Simulation summary

[LAK on r2SCAN geometries] amorphous In-Ga-Zn oxide (In:Ga:Zn = 4:1:1), Zn atom (bonded to 5 O; to 4 O without the defect; 3.07 Å from the defect) at an O vacancy holding one H (charge -1; as H on metal; the missing O was bonded to 3 In and 1 Ga; nearest metals In at 1.6 Å, In at 1.7 Å, In at 2.5 Å, In at 3.3 Å and In at 3.4 Å) (remark: such values missed their lab check; a learned potential made the glass; it may ionize in a larger cell; metals trap two of the electrons, and in HSE06 such forms are almost never as stable as charge +1): ⁶⁷Zn quadrupolar coupling constant C_Q = -26.8 MHz
[HSE06 on r2SCAN geometries] amorphous InGaZnO₄, Zn atom (bonded to 4 O; 2.01 Å from the defect) at an O vacancy holding one H (charge -1; as H on metal; the missing O was bonded to 1 Ga and 3 Zn; nearest metals Zn at 1.8 Å, Zn at 1.9 Å, Zn at 2.0 Å, Ga at 3.0 Å and In at 3.3 Å) (remark: such values missed their lab check; a learned potential made the glass; it may ionize in a larger cell; metals trap two of the electrons, and in HSE06 such forms are almost never as stable as charge +1): ⁶⁷Zn quadrupolar coupling constant C_Q = 25.0 MHz